First-principles data

- MFM capacitor at 0 V (ferroelectric: Pca21 Hf0.5Zr0.5O2 (111), both electrodes: Pt (111)), 6 cation planes thick, ordered alloy, fcc Pt strained to fit the film, abrupt single-domain model, polarization counted from cubic fluorite, with 1/2 H added for each outermost cation at its top interface, polarized toward the top interface: r²SCAN+rVV10 (remark: not checked against measurements; an electrode reconstructed; an electrode reconstructed in the reference capacitor; includes any change in the interface's reconstruction) uncorrected ΔE_H vs. stoichiometric interface and H2 (0 K) -0.07 eV per H added